Calculations on a Si dangling bond (backed by one Ge, one O and one Si) with added H near the interface of SiO2 on Si0.5Ge0.5(001) strained to Si (0.7 Å from interface 2 on the Si₀.₅Ge₀.₅ side) with r2SCAN (remark: one site in one model; a lower structure may be missing; the same calculation in HSE06 missed its lab check) yield a H binding energy, E_F at the valence band top of Si₀.₅Ge₀.₅, reference interstitial H 8.4 Å into Si₀.₅Ge₀.₅, positive when bound of 2.50 eV, a hydrogen binding energy (> 0 if bound) relative to the interstitial 8.4 Å within Si₀.₅Ge₀.₅, E_F at mid-gap of Si₀.₅Ge₀.₅ of 2.38 eV and a ΔE_b (positive if bound) with respect to H_i 8.4 Å deep in the Si₀.₅Ge₀.₅, E_F = E_CBM(Si₀.₅Ge₀.₅) of 2.17 eV.